crystal  space group  theory  calculated excess of the optical onset over the energy gap [eV]  photon energy at which the direct absorption coefficient reaches 10 μm⁻¹ [eV]  optical absorption coefficient for vertical transitions at a wavelength of 589 nm [per μm]  ideal solar cell efficiency η (thickness L = 0.5 μm, direct absorption) [%]
FeGeSe  P21/c  r2SCAN shifted to the HSE06 gap  0.17  1.85  19  27.0